{"formula": "Nb (niobium metal)", "sg": "Im3̄m", "case": "freestanding 0.7-nm-thick (110)-oriented thin film, thickness: 3 atomic layers, top-side adsorbate: ordered F at 6.4 atoms/nm², temperature: 300 K, transport direction: [001]", "xc": "RPBE on rescaled r²SCAN geometries", "remark": "not checked against measurements", "ballistic conductance per width (Fermi level shifted by -0.2 eV) [G₀/nm]": 12.6, "ballistic conductance per width (Fermi level shifted by -0.1 eV) [G₀/nm]": 12.3, "ballistic conductance per width (Fermi level shifted by +0.1 eV) [G₀/nm]": 11.5, "ballistic conductance per width (Fermi level shifted by +0.2 eV) [G₀/nm]": 11.3}